Computed values

We ran DFT-HSE06 on a Hf vacancy complexed with S replacing O in monoclinic HfO2 (charge -1, spin 1/2, on the O site with 3 Hf at a mean 2.08 Å, about C1 symmetry, nucleus: Hf with 7 O at 1.98 to 2.24 Å, 3.82 Å from the atom with the most spin) (remark: this charge is never the stable one; the isotropic part lacks core polarization) and found that its principal ¹⁷⁷Hf hyperfine value (smallest in size) is -0.39 MHz, its principal ¹⁷⁷Hf hyperfine value (middle in size) is -2.52 MHz and its principal ¹⁷⁷Hf hyperfine value (largest in size) is -2.88 MHz.